According to r2SCAN+D3(BJ), Mg3Ag4Al (space group #166) has a density of electronic states g(E) within roughly 0.4 eV on either side of the Fermi level of 0.251 states/eV per atom.
According to r2SCAN+rVV10, Ag17Cu3 (space group #1) (remark: doubtful) has a density of electronic states g(E) within roughly 0.4 eV on either side of the Fermi level of 0.235 states/eV per atom.
At the r2SCAN level, a neutral Sn-on-La antisite (next to 2 La, 2 Pd and 5 Sn) in La4PdSn3 (space group Pmm2) (32-atom cell) shows a density of electronic states g(E) within roughly 0.4 eV on either side of the Fermi level of 0.786 states/eV per atom.
According to HSE06, Os incorporated on the Fe sublattice in B2 FeSi (Os doping level: 6.25%) has a density of electronic states g(E) within roughly 0.4 eV on either side of the Fermi level of 0.065 states/eV per atom.